r2SCAN+rVV10 predicts that a surface Ta atom (bonded to 10 Ta, and to 2 C and Hf of the adsorbate; 0.1 Å above the adsorbate-free surface's top heavy atom) beside intact adsorbed HfCp(NMe2)3 on adsorbate-free Ta (110) facet (coverage = 0.81/nm2) (remark: partly dissociated, with a bond stretched by over 18%) has a shortest Ta–Ta bond of 2.80 angstrom, a largest bonded Ta–Ta distance of 3.37 angstrom, a shortest Ta–C bond length to the adsorbate of 2.43 angstrom, a distance from Ta to its farthest bonded C neighbour in the adsorbate of 2.45 angstrom and a d(Ta–Hf_ads) of 3.01 angstrom.